Simulation summary

crystal  case  theory  remark  magnitude of the difference between its faces' vacuum levels [eV]
freestanding (101)-oriented tetragonal ZrO₂ (P42/nmc) thin film with a thickness of 8 cation layers  hkl in the 3.6 × 3.6 × 5.2 Å cell setting, O → 2 F substitution at a coverage of 4 per 45 Å² on each surface  r2SCAN on r2SCAN+rVV10 geometries  not checked against measurements; it may have no barrier to the lower form; only metastable  0.85
freestanding (101)-oriented tetragonal Hf₀.₅Zr₀.₅O₂ (P42/nmc) thin film with a thickness of 5 cation layers  Miller indices referred to a 3.6 × 3.6 × 5.2 Å cell, alternating Hf and Zr planes, 4 O replaced by NH per 45 Å² cell on each surface  r2SCAN+rVV10  not checked against measurements; sensitive to the arrangement of H  0.03
6-cation-layer brookite TiO₂(010) slab in vacuum  indexing cell 9.2 Å × 5.4 Å × 5.1 Å, H₂O uptake of 5 per 47 Å² per side  LDA on r2SCAN+rVV10 geometries  not checked against measurements; some molecules are loosely bound and turn easily; sensitive to the arrangement of H  0.00